Relaxed structures from a DFT study of a Ga vacancy near the interface of HfO2 on GaN(0001)

They can include metastable forms and reference structures, such as a clean host or a free molecule. Learned potentials proposed many of the starting structures, and made any amorphous part.

A periodic cell (Ga74H4Hf36N75O73, charge +1), relaxed in r2SCAN:
262
Lattice="11.4785 0 0 -0.4415 11.47 0 0.3635 -0.1144 23.3649" pbc="T T T"
N 6.706 0.404 0.083
N 8.937 2.589 0.076
N 5.769 3.364 0.079
N 2.564 3.962 0.084
N 10.947 4.71 0.115
N 4.863 6.372 0.133
N 1.797 7.01 0.092
N 10.22 7.857 0.073
N 0.991 10.255 0.091
N 0.555 1.574 0.185
N 6.972 8.624 0.204
N 7.981 5.632 0.273
N 4.127 9.324 0.285
N 9.318 10.909 0.321
N 3.662 0.972 0.376
Ga 4.362 4.555 0.714
Ga 0.529 8.42 0.676
Ga 8.801 9.062 0.71
Ga 8.477 0.834 0.774
Ga 10.72 2.902 0.808
Ga 7.538 3.778 0.777
Ga 1.234 5.251 0.757
Ga 9.814 6.098 0.806
Ga 5.832 10.072 0.841
Ga 2.767 10.603 0.787
Ga 5.388 1.619 0.874
Ga 2.233 2.203 0.885
Ga 3.476 7.559 0.895
Ga 6.601 6.851 0.954
Ga -0.348 11.366 0.981
N 0.381 8.51 2.611
N 8.477 0.754 2.745
N 4.45 4.576 2.717
N 1.299 5.133 2.66
N 8.872 9.126 2.717
N 5.386 1.542 2.806
N 2.274 2.263 2.825
N 10.668 2.978 2.78
N 7.575 3.806 2.752
N 9.767 6.089 2.765
N 3.714 7.681 2.774
N 5.841 9.989 2.799
N 2.735 10.682 2.774
N 6.672 6.847 2.856
N -0.368 11.408 2.879
Ga 6.724 0.28 3.435
Ga 3.621 0.99 3.417
Ga 8.897 2.528 3.412
Ga 5.799 3.337 3.398
Ga 2.705 4.091 3.403
Ga 11.083 4.806 3.409
Ga 8.021 5.574 3.433
Ga 4.878 6.332 3.439
Ga 10.239 7.868 3.379
Ga 7.128 8.655 3.419
Ga 4.064 9.43 3.421
Ga 1.005 10.107 3.433
Ga 9.314 10.9 3.41
Ga 0.517 1.751 3.461
N 10.226 7.883 5.346
N 6.717 0.247 5.374
N 3.614 0.994 5.362
N 0.509 1.763 5.397
N 8.909 2.527 5.373
N 5.814 3.314 5.351
N 2.721 4.063 5.356
N 11.101 4.816 5.367
N 8.027 5.59 5.381
N 4.932 6.355 5.38
N 7.141 8.65 5.371
N 4.069 9.421 5.371
N 0.966 10.165 5.377
N 9.335 10.925 5.363
N 1.857 7.123 5.562
Ga 11.544 -0.03 5.997
Ga 8.477 0.74 6.019
Ga 5.385 1.517 5.976
Ga 2.285 2.272 5.984
Ga 10.668 3.043 6.033
Ga 7.585 3.804 6.001
Ga 4.485 4.575 5.996
Ga 1.389 5.327 5.984
Ga 9.794 6.105 6.013
Ga 6.699 6.87 6.013
Ga 3.621 7.642 6.003
Ga 0.503 8.386 5.998
Ga 8.905 9.149 6.023
Ga 5.83 9.932 6.011
Ga 2.733 10.681 6.004
N 11.546 -0.012 7.949
N 5.395 1.498 7.913
N 2.289 2.272 7.927
N 4.5 4.576 7.937
N 2.728 10.682 7.947
N 8.48 0.726 7.97
N 10.68 3.049 8.004
N 7.596 3.8 7.95
N 1.389 5.329 7.975
N 9.787 6.104 7.974
N 6.691 6.877 7.972
N 3.608 7.636 7.981
N 0.491 8.391 7.979
N 8.903 9.158 7.98
N 5.819 9.918 7.956
Ga 3.63 1.008 8.543
Ga 5.818 3.277 8.539
Ga 6.704 0.224 8.593
Ga 0.542 1.755 8.6
Ga 8.903 2.506 8.589
Ga 2.74 4.049 8.55
Ga 11.101 4.847 8.642
Ga 8.014 5.595 8.589
Ga 4.926 6.354 8.606
Ga 1.832 7.123 8.594
Ga 10.201 7.883 8.65
Ga 7.138 8.665 8.643
Ga 4.06 9.422 8.605
Ga 0.95 10.191 8.568
Ga 9.365 10.93 8.645
N 6.707 0.207 10.535
N 3.652 1.014 10.465
N 5.821 3.258 10.462
N 2.771 4.041 10.486
N 7.987 5.59 10.537
N 0.943 10.2 10.501
N 0.572 1.767 10.573
N 8.901 2.485 10.557
N 4.889 6.358 10.569
N 1.806 7.12 10.583
N 10.193 7.883 10.608
N 7.125 8.682 10.595
N 4.038 9.422 10.556
N 9.386 10.935 10.608
N 11.111 4.86 10.652
Ga 2.376 2.27 11.135
Ga 10.681 3.031 11.08
Ga 7.556 3.786 11.056
Ga 4.534 4.53 11.128
Ga 1.475 5.284 11.139
Ga 0.476 8.45 11.123
Ga 2.715 10.723 11.086
Ga 8.45 0.671 11.174
Ga 5.405 1.497 11.168
Ga 6.68 6.898 11.154
Ga 3.571 7.659 11.194
Ga 11.585 -0.018 11.261
Ga 9.709 6.122 11.303
Ga 5.781 9.945 11.276
Ga 8.888 9.162 11.355
O 10.6 2.807 12.931
O 7.514 3.674 12.921
O 4.813 4.221 12.95
H 8.867 9.247 12.905
O 2.5 11.039 12.864
O 5.379 1.282 12.97
O 2.509 2.399 13.027
O 2.069 5.271 12.95
O 6.413 6.897 12.993
O 0.631 8.631 12.997
O 0.333 0.087 13.132
O 8.312 0.609 13.094
O 9.251 6.239 13.074
O 3.389 7.871 13.078
O 5.636 9.931 13.13
Hf 8.815 2.47 13.905
Hf 1.536 7.049 13.896
Hf 0.699 1.939 13.991
Hf 6.453 5.099 14.093
Hf 3.924 0.831 14.167
Hf 5.136 8.035 14.184
Hf 3.355 4.348 14.342
Hf 1.231 10.203 14.336
O 4.708 6.032 14.617
Hf 6.877 11.088 14.622
O 11.442 5.986 14.686
Hf 9.432 6.188 15.012
O 6.81 9.008 14.972
O 8.947 4.108 15.057
O 1.886 0.814 15.158
O 1.487 3.417 15.209
O 3.089 10.446 15.158
O 10.46 1.844 15.368
O 2.421 5.92 15.438
O 5.567 0.39 15.549
O 7.749 1.705 15.514
O 3.984 2.541 15.452
O 1.45 8.283 15.484
O 7.435 6.329 15.576
O 6.037 4.098 15.784
O 11.328 10.169 15.797
O 8.542 10.725 15.866
O 4.292 8.376 16.116
O 9.696 7.946 16.224
Hf 0.698 4.957 16.334
Hf 7.832 8.842 16.646
Hf 10.702 0.179 16.67
Hf 6.012 2.222 16.702
Hf 4.193 10.389 16.849
Hf 9.368 3.14 16.906
O 9.98 5.264 16.86
Hf 2.519 2.21 17.03
Hf 2.985 7.136 17.013
O 6.236 10.165 17.133
Hf -0.006 8.596 17.17
O 4.656 5.866 17.314
O 2.422 4.352 17.379
Hf 6.69 5.458 17.417
O 0.839 1.203 17.544
O 0.717 6.602 17.532
O 7.541 3.441 17.59
O 11.386 3.61 17.618
O 3.546 0.511 17.692
O 6.904 7.502 17.904
O 2.06 8.91 17.862
O 9.799 1.432 18.043
O 4.427 2.827 18.094
O 10.641 10.203 18.196
O 6.107 0.917 18.357
O 8.201 9.573 18.662
Hf 3.84 4.724 18.785
O 8.413 5.782 18.822
O 4.423 9.841 18.846
Hf 10.396 5.611 18.863
O 3.095 6.74 19.097
O 10.37 7.647 19.124
Hf 11.526 2.253 19.184
O 5.876 4.836 19.243
Hf 6.378 10.566 19.156
O 2.155 2.675 19.32
Hf 4.297 1.135 19.612
O 10.058 3.705 19.631
Hf 7.934 7.588 19.693
Hf 2.842 8.967 19.715
Hf 9.639 10.481 19.948
O 11.377 0.575 20.325
O 2.326 10.769 20.317
O 8.346 0.164 20.428
O 6.438 8.909 20.43
O 5.69 0.044 20.746
O 5.52 2.497 20.694
O 1.344 5.116 20.665
O 1.323 7.905 20.801
O 3.893 4.712 20.943
O 9.023 8.758 21.014
Hf 6.151 4.384 21.145
O 10.051 5.888 21.071
O 6.876 6.452 21.181
O 3.971 7.987 21.174
O 11.163 9.869 21.239
O 11.683 2.858 21.286
O 7.919 3.398 21.263
Hf 2.617 6.446 21.342
Hf 10.819 7.834 21.284
O 2.949 1.487 21.365
Hf 2.147 3.349 21.4
Hf 7.07 1.32 21.488
Hf 1.424 -0.034 21.611
Hf 9.978 3.912 21.657
Hf 5.792 7.993 22.035
H 8.245 5.749 22.645
H 3.974 0.959 22.721
H 9.792 10.793 22.674

A periodic cell (Ga74H4Hf36N75O73, net moment 3 μB), relaxed in r2SCAN:
262
Lattice="11.4785 0 0 -0.4415 11.47 0 0.3635 -0.1144 23.3649" pbc="T T T"
N 6.715 0.413 0.078
N 8.945 2.597 0.071
N 5.777 3.371 0.075
N 2.569 3.968 0.085
N 10.961 4.721 0.117
N 4.876 6.376 0.11
N 1.818 7.02 0.105
N 10.235 7.866 0.072
N 1 10.259 0.085
N 0.566 1.587 0.177
N 6.99 8.63 0.204
N 4.153 9.335 0.217
N 7.999 5.636 0.268
N 9.329 10.919 0.323
N 3.67 0.976 0.368
Ga 0.552 8.428 0.644
Ga 4.369 4.564 0.713
Ga 1.251 5.264 0.741
Ga 8.81 9.07 0.717
Ga 8.482 0.839 0.776
Ga 10.728 2.91 0.807
Ga 7.545 3.784 0.775
Ga 9.828 6.106 0.812
Ga 5.832 10.071 0.845
Ga 2.796 10.594 0.764
Ga 5.395 1.622 0.872
Ga 2.244 2.201 0.887
Ga 6.614 6.856 0.945
Ga 3.511 7.587 0.892
Ga -0.335 11.381 0.982
N 0.372 8.537 2.604
N 8.476 0.759 2.746
N 4.456 4.569 2.715
N 1.309 5.107 2.667
N 8.879 9.13 2.721
N 5.388 1.54 2.804
N 2.278 2.254 2.826
N 10.674 2.999 2.781
N 7.581 3.811 2.75
N 9.773 6.097 2.77
N 6.668 6.848 2.85
N 3.709 7.664 2.776
N 5.833 9.984 2.799
N 2.737 10.675 2.757
N -0.368 11.419 2.881
Ga 6.722 0.274 3.43
Ga 3.62 0.98 3.408
Ga 8.903 2.529 3.408
Ga 5.806 3.333 3.396
Ga 2.73 4.056 3.414
Ga 11.06 4.806 3.425
Ga 8.018 5.583 3.429
Ga 4.88 6.323 3.442
Ga 10.217 7.873 3.393
Ga 7.125 8.661 3.411
Ga 4.056 9.43 3.418
Ga 1.008 10.149 3.437
Ga 9.316 10.907 3.407
Ga 0.511 1.755 3.458
N 6.713 0.242 5.373
N 3.611 0.988 5.36
N 0.505 1.763 5.4
N 8.907 2.526 5.373
N 5.813 3.31 5.352
N 2.719 4.058 5.363
N 11.094 4.815 5.376
N 8.024 5.591 5.381
N 4.928 6.348 5.382
N 10.219 7.883 5.353
N 7.138 8.647 5.37
N 4.061 9.415 5.37
N 0.962 10.165 5.381
N 9.332 10.925 5.364
N 1.835 7.115 5.539
Ga 8.472 0.737 6.017
Ga 5.381 1.512 5.973
Ga 2.284 2.264 5.985
Ga 10.665 3.04 6.036
Ga 7.583 3.803 5.999
Ga 4.484 4.572 6
Ga 1.386 5.322 5.991
Ga 9.789 6.105 6.019
Ga 6.691 6.869 6.012
Ga 3.608 7.634 5.99
Ga 0.497 8.388 6.003
Ga 8.897 9.15 6.023
Ga 5.821 9.924 6.006
Ga 2.732 10.674 6.005
Ga 11.099 11.439 5.997
N 5.391 1.494 7.914
N 2.285 2.267 7.931
N 4.495 4.57 7.941
N 11.541 -0.015 7.952
N 8.474 0.723 7.971
N 10.675 3.046 8.009
N 7.592 3.798 7.951
N 1.384 5.322 7.979
N 9.782 6.102 7.981
N 6.686 6.874 7.974
N 3.598 7.63 7.972
N 0.484 8.388 7.981
N 8.897 9.156 7.983
N 5.812 9.913 7.956
N 2.723 10.677 7.951
Ga 3.625 1.001 8.542
Ga 5.813 3.273 8.539
Ga 6.698 0.217 8.591
Ga 0.538 1.75 8.6
Ga 8.898 2.503 8.589
Ga 2.734 4.046 8.551
Ga 11.1 4.845 8.644
Ga 8.008 5.593 8.59
Ga 4.915 6.355 8.602
Ga 1.826 7.12 8.59
Ga 7.132 8.662 8.642
Ga 4.053 9.411 8.601
Ga 0.945 10.183 8.568
Ga 9.359 10.927 8.645
Ga 10.199 7.882 8.652
N 6.703 0.202 10.537
N 3.648 1.008 10.466
N 5.818 3.254 10.464
N 2.768 4.035 10.489
N 7.982 5.585 10.54
N 0.938 10.197 10.504
N 0.568 1.763 10.576
N 8.897 2.481 10.56
N 4.884 6.354 10.57
N 1.801 7.116 10.587
N 10.187 7.879 10.614
N 7.12 8.678 10.597
N 4.034 9.417 10.557
N 9.381 10.932 10.611
N 11.106 4.856 10.658
Ga 2.374 2.266 11.134
Ga 10.676 3.028 11.081
Ga 7.552 3.782 11.057
Ga 4.531 4.527 11.127
Ga 1.472 5.28 11.137
Ga 0.471 8.446 11.122
Ga 2.71 10.717 11.086
Ga 8.445 0.667 11.176
Ga 5.4 1.493 11.166
Ga 6.672 6.894 11.152
Ga 3.567 7.655 11.191
Ga 11.582 -0.023 11.261
Ga 9.703 6.119 11.306
Ga 5.774 9.941 11.276
Ga 8.881 9.159 11.358
O 10.596 2.803 12.933
O 7.512 3.669 12.924
O 2.07 5.265 12.95
H 8.858 9.248 12.908
O 2.499 11.031 12.867
O 5.372 1.282 12.969
O 2.509 2.389 13.027
O 4.814 4.221 12.951
O 6.412 6.897 12.994
O 0.626 8.628 12.998
O 0.329 0.081 13.133
O 8.307 0.606 13.1
O 9.241 6.233 13.079
O 3.388 7.869 13.079
O 5.635 9.929 13.135
Hf 8.813 2.466 13.908
Hf 1.535 7.045 13.89
Hf 0.697 1.932 13.988
Hf 6.454 5.1 14.092
Hf 3.92 0.828 14.167
Hf 5.135 8.035 14.185
Hf 3.356 4.345 14.343
Hf 1.229 10.196 14.339
O 4.709 6.032 14.617
Hf 6.878 11.081 14.632
O 11.439 5.982 14.68
Hf 9.431 6.186 15.017
O 6.812 9.002 14.977
O 8.946 4.105 15.06
O 1.879 0.809 15.16
O 1.486 3.413 15.2
O 3.085 10.446 15.164
O 10.46 1.839 15.367
O 2.42 5.915 15.429
O 5.565 0.391 15.547
O 7.751 1.704 15.522
O 3.98 2.537 15.455
O 1.454 8.277 15.479
O 7.435 6.326 15.581
O 6.035 4.096 15.78
O 11.327 10.161 15.802
O 8.544 10.721 15.868
O 4.293 8.377 16.116
O 9.693 7.941 16.23
Hf 0.697 4.948 16.328
Hf 10.707 0.176 16.672
Hf 6.009 2.223 16.702
Hf 7.829 8.838 16.656
Hf 9.366 3.137 16.91
O 9.987 5.259 16.859
Hf 4.193 10.39 16.853
Hf 2.516 2.209 17.038
Hf 2.98 7.131 17.004
O 6.237 10.171 17.13
Hf -0.006 8.59 17.183
O 4.654 5.86 17.307
O 2.425 4.348 17.367
Hf 6.682 5.46 17.421
O 0.724 6.595 17.514
O 0.842 1.193 17.55
O 7.538 3.447 17.593
O 11.39 3.592 17.602
O 3.55 0.515 17.698
O 6.886 7.507 17.91
O 2.057 8.909 17.859
O 9.797 1.429 18.042
O 4.428 2.83 18.097
O 10.636 10.205 18.196
O 6.114 0.922 18.352
O 8.197 9.577 18.663
Hf 3.833 4.729 18.79
O 8.418 5.805 18.81
O 4.425 9.838 18.845
Hf 10.395 5.626 18.859
O 3.074 6.727 19.074
O 10.428 7.658 19.111
Hf 11.526 2.257 19.188
O 5.871 4.849 19.249
Hf 6.378 10.57 19.16
O 2.144 2.693 19.316
Hf 4.311 1.149 19.618
O 10.062 3.716 19.622
Hf 7.904 7.59 19.714
Hf 2.846 8.95 19.712
Hf 9.639 10.485 19.949
O 11.386 0.574 20.321
O 2.335 10.747 20.332
O 8.35 0.171 20.43
O 6.433 8.923 20.442
O 5.697 0.058 20.742
O 5.529 2.509 20.694
O 1.35 5.118 20.688
O 1.338 7.905 20.823
O 3.893 4.707 20.943
O 9.03 8.752 20.997
O 10.053 5.899 21.06
O 3.987 7.944 21.125
Hf 6.15 4.409 21.162
O 6.882 6.461 21.176
O 11.163 9.87 21.237
O 2.953 1.49 21.345
O 11.674 2.862 21.28
O 7.923 3.417 21.262
Hf 10.829 7.837 21.282
Hf 2.142 3.347 21.417
Hf 2.628 6.442 21.374
Hf 7.077 1.335 21.495
Hf 1.434 -0.042 21.615
Hf 9.981 3.922 21.659
Hf 5.768 8.024 22.064
H 8.26 5.758 22.642
H 3.989 0.964 22.714
H 9.798 10.804 22.676

A periodic cell (Ga74H4Hf36N75O73, charge +1, net moment 4 μB), relaxed in r2SCAN:
262
Lattice="11.4785 0 0 -0.4415 11.47 0 0.3635 -0.1144 23.3649" pbc="T T T"
N 6.715 0.408 0.079
N 8.944 2.594 0.073
N 5.777 3.366 0.081
N 2.571 3.961 0.081
N 10.957 4.716 0.118
N 4.881 6.368 0.11
N 1.811 7.015 0.101
N 10.232 7.864 0.067
N 0.999 10.26 0.085
N 0.562 1.581 0.182
N 6.987 8.628 0.198
N 4.151 9.33 0.242
N 7.999 5.633 0.267
N 9.327 10.917 0.319
N 3.671 0.97 0.37
Ga 0.546 8.432 0.611
Ga 4.369 4.557 0.703
Ga 1.246 5.25 0.711
Ga 8.808 9.07 0.702
Ga 8.482 0.838 0.771
Ga 10.727 2.905 0.801
Ga 7.545 3.781 0.771
Ga 9.828 6.105 0.804
Ga 3.511 7.575 0.842
Ga 5.838 10.072 0.835
Ga 2.789 10.595 0.767
Ga 5.396 1.618 0.87
Ga 2.243 2.196 0.877
Ga 6.617 6.854 0.936
Ga -0.341 11.378 0.977
N 0.352 8.556 2.59
N 8.478 0.76 2.743
N 7.582 3.811 2.749
N 4.455 4.571 2.714
N 1.302 5.074 2.65
N 3.773 7.684 2.737
N 8.88 9.133 2.714
N 5.388 1.539 2.804
N 2.276 2.25 2.822
N 10.675 2.995 2.779
N 9.778 6.097 2.768
N 6.682 6.851 2.844
N 5.842 9.988 2.795
N 2.734 10.675 2.762
N -0.371 11.416 2.879
Ga 6.727 0.28 3.43
Ga 3.622 0.985 3.409
Ga 8.901 2.528 3.408
Ga 5.809 3.329 3.394
Ga 2.739 4.039 3.414
Ga 11.047 4.797 3.424
Ga 8.023 5.578 3.428
Ga 4.916 6.31 3.436
Ga 10.198 7.873 3.393
Ga 7.13 8.664 3.41
Ga 4.073 9.461 3.418
Ga 1.005 10.166 3.441
Ga 9.312 10.909 3.407
Ga 0.51 1.752 3.458
N 5.811 3.312 5.35
N 6.712 0.243 5.372
N 3.611 0.987 5.359
N 0.504 1.763 5.398
N 8.905 2.526 5.371
N 2.718 4.059 5.362
N 11.093 4.816 5.375
N 8.025 5.59 5.379
N 4.925 6.349 5.375
N 10.218 7.882 5.353
N 7.136 8.647 5.367
N 4.059 9.415 5.366
N 0.962 10.163 5.382
N 9.331 10.924 5.364
N 1.831 7.113 5.641
Ga 11.535 -0.026 6.002
Ga 8.471 0.738 6.02
Ga 5.381 1.513 5.976
Ga 2.283 2.259 5.99
Ga 10.66 3.034 6.039
Ga 7.582 3.802 6.002
Ga 4.485 4.57 6.004
Ga 1.373 5.279 6.026
Ga 9.785 6.104 6.027
Ga 6.697 6.869 6.014
Ga 3.647 7.645 6.02
Ga 0.463 8.416 6.037
Ga 8.891 9.154 6.028
Ga 5.826 9.929 6.01
Ga 2.731 10.678 6.012
N 5.39 1.494 7.913
N 2.285 2.268 7.931
N 4.494 4.572 7.941
N 11.54 -0.015 7.953
N 8.474 0.723 7.971
N 10.675 3.047 8.008
N 7.591 3.798 7.95
N 1.383 5.323 7.991
N 9.782 6.102 7.983
N 6.682 6.874 7.972
N 3.594 7.629 7.979
N 0.483 8.388 7.993
N 8.896 9.155 7.984
N 5.81 9.913 7.955
N 2.722 10.676 7.952
Ga 3.626 1.002 8.548
Ga 5.814 3.272 8.542
Ga 6.698 0.218 8.594
Ga 0.537 1.751 8.606
Ga 8.897 2.503 8.592
Ga 2.738 4.042 8.563
Ga 8.006 5.592 8.594
Ga 4.917 6.35 8.613
Ga 1.824 7.12 8.615
Ga 7.13 8.662 8.646
Ga 4.053 9.417 8.611
Ga 0.945 10.19 8.58
Ga 11.093 4.843 8.657
Ga 10.191 7.881 8.665
Ga 9.358 10.928 8.65
N 6.703 0.202 10.536
N 3.648 1.009 10.468
N 5.817 3.255 10.464
N 2.768 4.035 10.494
N 7.981 5.586 10.539
N 0.937 10.198 10.509
N 0.568 1.763 10.577
N 8.897 2.482 10.559
N 4.883 6.354 10.572
N 1.8 7.116 10.595
N 10.186 7.879 10.619
N 7.119 8.679 10.597
N 4.033 9.417 10.559
N 9.381 10.932 10.612
N 11.106 4.856 10.662
Ga 2.373 2.265 11.14
Ga 10.675 3.027 11.086
Ga 7.551 3.782 11.059
Ga 4.531 4.527 11.134
Ga 1.472 5.278 11.149
Ga 0.469 8.448 11.132
Ga 2.71 10.719 11.091
Ga 8.445 0.668 11.178
Ga 5.401 1.493 11.169
Ga 6.673 6.894 11.157
Ga 3.568 7.656 11.201
Ga 11.58 -0.021 11.268
Ga 9.701 6.118 11.31
Ga 5.774 9.943 11.279
Ga 8.879 9.16 11.363
O 10.597 2.805 12.935
O 7.511 3.67 12.922
H 8.855 9.25 12.912
O 2.497 11.036 12.867
O 5.376 1.281 12.97
O 2.508 2.392 13.03
O 4.815 4.221 12.954
O 2.072 5.269 12.956
O 6.411 6.896 12.994
O 0.626 8.63 13.003
O 0.328 0.085 13.137
O 8.308 0.608 13.097
O 9.238 6.232 13.079
O 3.387 7.871 13.082
O 5.632 9.931 13.134
Hf 8.813 2.468 13.908
Hf 1.536 7.048 13.898
Hf 0.698 1.937 13.993
Hf 6.459 5.1 14.094
Hf 3.922 0.83 14.167
Hf 5.135 8.034 14.188
Hf 3.36 4.349 14.349
Hf 1.229 10.201 14.341
O 4.711 6.032 14.62
Hf 6.876 11.084 14.626
O 11.44 5.984 14.682
Hf 9.431 6.188 15.016
O 6.812 9.005 14.971
O 8.937 4.108 15.059
O 1.883 0.813 15.163
O 1.486 3.416 15.206
O 3.086 10.446 15.161
O 10.459 1.846 15.371
O 2.421 5.921 15.437
O 5.565 0.391 15.547
O 7.749 1.704 15.518
O 3.984 2.539 15.453
O 1.451 8.281 15.487
O 7.435 6.332 15.579
O 6.034 4.1 15.784
O 11.326 10.167 15.801
O 8.544 10.724 15.865
O 4.291 8.376 16.119
O 9.696 7.944 16.227
Hf 0.698 4.954 16.33
Hf 7.832 8.841 16.647
Hf 10.702 0.178 16.671
Hf 6.012 2.223 16.699
Hf 4.194 10.39 16.848
Hf 9.366 3.14 16.907
O 9.984 5.26 16.855
Hf 2.519 2.206 17.03
Hf 2.982 7.135 17.013
O 6.238 10.17 17.127
Hf -0.006 8.595 17.175
O 4.654 5.868 17.315
O 2.426 4.346 17.369
Hf 6.688 5.461 17.417
O 0.839 1.203 17.546
O 0.719 6.598 17.527
O 7.539 3.444 17.59
O 11.387 3.612 17.62
O 3.547 0.511 17.695
O 6.897 7.506 17.905
O 2.059 8.907 17.866
O 9.798 1.432 18.044
O 4.429 2.825 18.093
O 10.643 10.205 18.197
O 6.111 0.922 18.354
O 8.204 9.578 18.656
Hf 3.84 4.718 18.781
O 8.418 5.79 18.808
O 4.427 9.843 18.845
Hf 10.399 5.611 18.857
O 3.079 6.727 19.095
O 10.39 7.648 19.118
Hf 11.524 2.256 19.184
O 5.876 4.84 19.244
Hf 6.383 10.572 19.151
O 2.152 2.687 19.32
Hf 4.306 1.14 19.613
O 10.054 3.707 19.628
Hf 7.93 7.589 19.693
Hf 2.848 8.968 19.714
Hf 9.639 10.487 19.946
O 11.382 0.577 20.323
O 2.331 10.765 20.321
O 8.349 0.171 20.424
O 6.443 8.92 20.425
O 5.696 0.051 20.742
O 5.524 2.504 20.695
O 1.335 5.119 20.675
O 1.33 7.913 20.814
O 3.888 4.708 20.936
O 9.026 8.761 21.003
Hf 6.153 4.399 21.148
O 10.05 5.892 21.065
O 3.983 7.968 21.147
O 6.887 6.46 21.168
O 11.164 9.871 21.238
O 11.68 2.86 21.283
O 7.921 3.409 21.265
Hf 2.623 6.442 21.33
Hf 10.821 7.836 21.269
O 2.952 1.488 21.358
Hf 2.147 3.345 21.398
Hf 7.073 1.327 21.488
Hf 1.428 -0.033 21.608
Hf 9.979 3.917 21.654
Hf 5.792 8.013 22.031
H 8.265 5.751 22.638
H 3.988 0.957 22.715
H 9.799 10.804 22.672
